DFT results

crystal	system	functional	remark	isotropic ⁴⁵Sc hyperfine coupling a [MHz]	axial ⁴⁵Sc hyperfine coupling b (A∥ = a + 2b) [MHz]
4H-carborundum	Sc–C defect pair (Sc(Si)–C(i)), 4H polytype, charge -2, spin 1/2, on the quasi-cubic site of Si, about Cs symmetry, nucleus: Sc with 5 C at 2.09 to 2.17 Å, part of the defect, 2.09 Å from the atom with the most spin	r²SCAN on HSE06 geometries	transition-metal guests' couplings missed their lab check	-1.06	19.6
baddeleyite-type hafnium(IV) oxide	Sc–Cu defect pair (Sc(Hf)–Cu(i)), charge +1, spin 1/2, about C1 symmetry, nucleus: Sc with 7 O at 2.05 to 2.33 Å and 1 Cu at 2.51 Å, part of the defect, 2.51 Å from the atom with the most spin	HSE06	transition-metal guests' couplings missed their lab check	-5.02	0.33